Calculated properties

Compound	Symmetry	Method	Remark	Result
rhombohedral Bi2HgIr7Rh2Sn8	R-3m	r²SCAN	-	elongation of the equilibrium shape 1; flatness of the equilibrium shape 2.9; share of the equilibrium shape on its main form of face 60 %; mean surface energy of the equilibrium shape 0.66 J/m²; formation energy of a 5 nm particle -0.084 eV per atom; sphericity of the equilibrium shape 0.73
monoclinic GeSc6Te5	C2/m	r²SCAN+rVV10	-	elongation of the equilibrium shape 1.02; flatness of the equilibrium shape 1.01; share of the equilibrium shape on its main form of face 60 %; mean surface energy of the equilibrium shape 0.65 J/m²; formation energy of a 5 nm particle -1.168 eV per atom; sphericity of the equilibrium shape 0.83
delafossite CrO2Pd	-	r²SCAN	-	elongation of the equilibrium shape 1.37; flatness of the equilibrium shape 1; mean surface energy of the equilibrium shape 1.48 J/m²; formation energy of a 5 nm particle -1.554 eV per atom; sphericity of the equilibrium shape 0.89
Gd3NbO7	Cmcm	r²SCAN	-	elongation of the equilibrium shape 1.19; flatness of the equilibrium shape 1.08; share of the equilibrium shape on its main form of face 55 %; mean surface energy of the equilibrium shape 1.01 J/m²; formation energy of a 5 nm particle -3.450 eV per atom; sphericity of the equilibrium shape 0.86
monoclinic KSb2Sn2	C2/m	r²SCAN+rVV10	-	elongation of the equilibrium shape 1.09; flatness of the equilibrium shape 1.03; share of the equilibrium shape on its main form of face 25 %; mean surface energy of the equilibrium shape 0.46 J/m²; formation energy of a 5 nm particle -0.142 eV per atom; sphericity of the equilibrium shape 0.94
trigonal C2HfZr3	P-3m1	r²SCAN	-	elongation of the equilibrium shape 1; flatness of the equilibrium shape 1.37; share of the equilibrium shape on its main form of face 54 %; mean surface energy of the equilibrium shape 1.76 J/m²; formation energy of a 5 nm particle -0.443 eV per atom; sphericity of the equilibrium shape 0.88
trigonal N8Sb3Sc9	P-3m1	r²SCAN	-	elongation of the equilibrium shape 1; share of the equilibrium shape on its main form of face 95 %
VW4O12	Immm	r²SCAN	with most of the surface rearranged	elongation of the equilibrium shape 1.17; flatness of the equilibrium shape 1.32; share of the equilibrium shape on its main form of face 63 %; mean surface energy of the equilibrium shape 0.89 J/m²; formation energy of a 5 nm particle -2.159 eV per atom; sphericity of the equilibrium shape 0.91
monoclinic Cu2HgSeSnTe3	Cm	r²SCAN+rVV10	-	elongation of the equilibrium shape 1.02; flatness of the equilibrium shape 1.08; mean surface energy of the equilibrium shape 0.46 J/m²; formation energy of a 5 nm particle -0.094 eV per atom; sphericity of the equilibrium shape 0.96
In3Zr9N10	P-3m1	r²SCAN	-	elongation of the equilibrium shape 1; flatness of the equilibrium shape 6.19; share of the equilibrium shape on its main form of face 77 %; mean surface energy of the equilibrium shape 0.55 J/m²; formation energy of a 5 nm particle -1.500 eV per atom; sphericity of the equilibrium shape 0.55
orthorhombic SbSc6Se4	Cmcm	r²SCAN	-	elongation of the equilibrium shape 1.26; flatness of the equilibrium shape 1; share of the equilibrium shape on its main form of face 54 %; mean surface energy of the equilibrium shape 0.69 J/m²; formation energy of a 5 nm particle -1.409 eV per atom; sphericity of the equilibrium shape 0.87
trigonal B8CdHgNbTlZr4	P3m1	r²SCAN	-	elongation of the equilibrium shape 1; flatness of the equilibrium shape 6.45; share of the equilibrium shape on its main form of face 78 %; mean surface energy of the equilibrium shape 0.71 J/m²; formation energy of a 5 nm particle -0.625 eV per atom; sphericity of the equilibrium shape 0.54
tetragonal BaCa4Ru8Si8Sr	P4/mmm	r²SCAN	-	elongation of the equilibrium shape 1; flatness of the equilibrium shape 3.42; share of the equilibrium shape on its main form of face 63 %; mean surface energy of the equilibrium shape 0.90 J/m²; formation energy of a 5 nm particle -0.525 eV per atom; sphericity of the equilibrium shape 0.72
Cs2HgSnS4	P-1	r²SCAN+rVV10	-	elongation of the equilibrium shape 1.26; flatness of the equilibrium shape 1.2; share of the equilibrium shape on its main form of face 27 %; mean surface energy of the equilibrium shape 0.21 J/m²; formation energy of a 5 nm particle -0.810 eV per atom; sphericity of the equilibrium shape 0.86
CuTe	P3m1	r²SCAN+D4	with most of the surface rearranged	elongation of the equilibrium shape 1
Ta3V3C	Fd-3m	r²SCAN	-	elongation of the equilibrium shape 1; flatness of the equilibrium shape 1; share of the equilibrium shape on its main form of face 51 %; mean surface energy of the equilibrium shape 2.92 J/m²; formation energy of a 5 nm particle -0.020 eV per atom; sphericity of the equilibrium shape 0.95
tetragonal CaMnSi	P4/nmm	r²SCAN+rVV10	-	elongation of the equilibrium shape 1; flatness of the equilibrium shape 2.01; share of the equilibrium shape on its main form of face 43 %; mean surface energy of the equilibrium shape 1.02 J/m²; formation energy of a 5 nm particle -0.340 eV per atom
Rh	Fm-3m	r²SCAN	-	elongation of the equilibrium shape 1; flatness of the equilibrium shape 1; share of the equilibrium shape on its main form of face 57 %; mean surface energy of the equilibrium shape 2.44 J/m²; formation energy of a 5 nm particle 0.265 eV per atom; sphericity of the equilibrium shape 0.95
2H-MoS2	P63/mmc	r²SCAN+D4	-	elongation of the equilibrium shape 1; flatness of the equilibrium shape 8.75; share of the equilibrium shape on its main form of face 73 %; mean surface energy of the equilibrium shape 0.42 J/m²
orthorhombic B5Hf2PbZr	Cmmm	r²SCAN	-	elongation of the equilibrium shape 1.11; flatness of the equilibrium shape 4.69; share of the equilibrium shape on its main form of face 72 %; mean surface energy of the equilibrium shape 0.99 J/m²; formation energy of a 5 nm particle -0.727 eV per atom; sphericity of the equilibrium shape 0.62
orthorhombic Au6Cu18TeTl	Pmmm	r²SCAN	-	elongation of the equilibrium shape 1.01; share of the equilibrium shape on its main form of face 73 %; mean surface energy of the equilibrium shape 0.51 J/m²
monoclinic Ag2Au21Ba4Cs2	C2/m	r²SCAN+rVV10	-	elongation of the equilibrium shape 1.04; flatness of the equilibrium shape 4.42; share of the equilibrium shape on its main form of face 70 %; mean surface energy of the equilibrium shape 0.36 J/m²; formation energy of a 5 nm particle -0.290 eV per atom; sphericity of the equilibrium shape 0.64
rhombohedral Al6Bi2C12Hf3NaZr6	R-3m	r²SCAN	-	elongation of the equilibrium shape 1; flatness of the equilibrium shape 5.8; share of the equilibrium shape on its main form of face 76 %; mean surface energy of the equilibrium shape 0.68 J/m²; formation energy of a 5 nm particle -0.577 eV per atom
tetragonal Ba4Ir	I41/amd	r²SCAN+rVV10	-	elongation of the equilibrium shape 1; flatness of the equilibrium shape 1.24; share of the equilibrium shape on its main form of face 54 %; mean surface energy of the equilibrium shape 0.37 J/m²; formation energy of a 5 nm particle -0.016 eV per atom; sphericity of the equilibrium shape 0.94
tetragonal AsP3Rh7	P4/nmm	r²SCAN	-	elongation of the equilibrium shape 1; flatness of the equilibrium shape 15.86; share of the equilibrium shape on its main form of face 89 %; mean surface energy of the equilibrium shape 0.27 J/m²; sphericity of the equilibrium shape 0.34
tetragonal Ba8O21Ti6	P4/nmm	r²SCAN+U+rVV10	-	elongation of the equilibrium shape 1; share of the equilibrium shape on its main form of face 57 %; mean surface energy of the equilibrium shape 0.83 J/m²
monoclinic hexavanadium tridecaoxide	C2/m	r²SCAN	-	elongation of the equilibrium shape 1.19; flatness of the equilibrium shape 1.65; share of the equilibrium shape on its main form of face 49 %; mean surface energy of the equilibrium shape 0.60 J/m²; formation energy of a 5 nm particle -2.528 eV per atom; sphericity of the equilibrium shape 0.82
tetragonal Ba3Cs2Mo3O20Re2	I-42d	r²SCAN	-	elongation of the equilibrium shape 1; flatness of the equilibrium shape 3.76; share of the equilibrium shape on its main form of face 62 %; mean surface energy of the equilibrium shape 0.20 J/m²; formation energy of a 5 nm particle -2.418 eV per atom
monoclinic N10Sc5Zr4	C2/m	r²SCAN+rVV10	-	elongation of the equilibrium shape 1; flatness of the equilibrium shape 1.03; share of the equilibrium shape on its main form of face 33 %; mean surface energy of the equilibrium shape 1.58 J/m²; formation energy of a 5 nm particle -1.891 eV per atom; sphericity of the equilibrium shape 0.81
rhombohedral InScTe2	R-3m	r²SCAN+rVV10	-	elongation of the equilibrium shape 1; flatness of the equilibrium shape 1.56; share of the equilibrium shape on its main form of face 41 %; mean surface energy of the equilibrium shape 0.39 J/m²; formation energy of a 5 nm particle -0.890 eV per atom; sphericity of the equilibrium shape 0.89
tetragonal Pt5SeY3	P4/nmm	r²SCAN	-	elongation of the equilibrium shape 1; flatness of the equilibrium shape 3.63; share of the equilibrium shape on its main form of face 64 %; mean surface energy of the equilibrium shape 0.72 J/m²; formation energy of a 5 nm particle -1.175 eV per atom; sphericity of the equilibrium shape 0.70
Cs2TlBr5	Pnma	r²SCAN+rVV10	-	elongation of the equilibrium shape 1.1; flatness of the equilibrium shape 1.01; share of the equilibrium shape on its main form of face 33 %; mean surface energy of the equilibrium shape 0.18 J/m²; formation energy of a 5 nm particle -1.329 eV per atom; sphericity of the equilibrium shape 0.93